DFT results

Compound; Symmetry; System; Method; Remark; Result
YCuS2; #19; substitutional antimony impurity at the sulfur site (site 1 of 2), substituted fraction x = 1/16; DFT-r2SCAN; doubtful; "net spin moment of the cell 0.333 μB; largest spin moment on one atom 0.060 μB"
RbCu2Br3; Cmcm; S substituting for Br (4-fold site), 1 in 12; r2SCAN+D3(BJ); -; "net spin moment of the cell 1 μB; largest spin moment on one atom 0.147 μB"
SrZrGe2O7; C2; N substituting for O (site 3 of 4), 1 in 21; r2SCAN+D3(BJ)-ATM; -; "net spin moment of the cell 1 μB; largest spin moment on one atom 0.659 μB"
theta-Al2O3; -; substitutional rhenium impurity at the aluminum site (4-fold site), with 12.5% rhenium; DFT (LDA); -; "net spin moment of the cell 2.001 μB; largest spin moment on one atom 1.590 μB"
TiPtSi; Pnma; neutral Li interstitial, 24-atom cell; DFT-r2SCAN; doubtful: the moment doesn't fit the electron count, so bands are partly filled on this k-mesh; "net spin moment of the cell 0.756 μB; largest spin moment on one atom 0.309 μB"
Mg3ZnO4; #160; substitutional nitrogen impurity at the oxygen site (site 1 of 8), with 4.17% nitrogen; DFT-PBEsol; -; "net spin moment of the cell 1 μB; largest spin moment on one atom 0.339 μB"
MgB2F8; C2/m; neutral F vacancy (site 1 of 3), 33-atom cell; optB88-vdW; -; "net spin moment of the cell 1 μB; largest spin moment on one atom 0.591 μB"
wurtzite-derived MgGeN2; -; substitutional cobalt impurity at the germanium site, with 12.5% cobalt; DFT-r2SCAN; -; "net spin moment of the cell 5 μB; largest spin moment on one atom 2.931 μB"
Sn5Si7; #25; neutral silicon vacancy (site 3 of 7), 24 atoms per supercell; rev-vdW-DF2; -; "net spin moment of the cell 0.002 μB; largest spin moment on one atom 0.000 μB"
Zn3Mo2O9; #11; substitutional copper impurity at the zinc site (site 3 of 3), substituted fraction x = 1/6; optB88-vdW+U; -; "net spin moment of the cell 1 μB; largest spin moment on one atom 0.705 μB"
Ba2OsH6; #225; neutral hydrogen vacancy, 36 atoms per supercell; DFT-r2SCAN; -; "net spin moment of the cell 1 μB; largest spin moment on one atom 0.266 μB"
ZrTiSn2Se8; #156; neutral selenium vacancy (site 8 of 8), 48 atoms per supercell; rVV10; doubtful: the moment doesn't fit the electron count, so bands are partly filled on this k-mesh; "net spin moment of the cell 1.111 μB; largest spin moment on one atom 0.169 μB"
KH3Cu2P2O8F2; #12; neutral hydrogen vacancy (1-fold site), 36 atoms per supercell; DFT (LDA); doubtful; "net spin moment of the cell 0.000 μB; largest spin moment on one atom 0.000 μB"
Ba2CoSi2O7; #15; neutral barium vacancy, 24 atoms per supercell; DFT-r2SCAN; -; "net spin moment of the cell 8 μB; largest spin moment on one atom 2.947 μB"
HfPt2S3Se3; P3m1; Bi substituting for Se (site 2 of 3), 1 in 12; r2SCAN+D3(BJ); doubtful: the moment doesn't fit the electron count, so bands are partly filled on this k-mesh; "net spin moment of the cell 0.777 μB; largest spin moment on one atom 0.235 μB"
VRu2Si; #123; substitutional chromium impurity at the vanadium site, substituted fraction x = 1/8; DFT-PBEsol; doubtful: two programs disagree under PBEsol; net spin moment of the cell 5.457 μB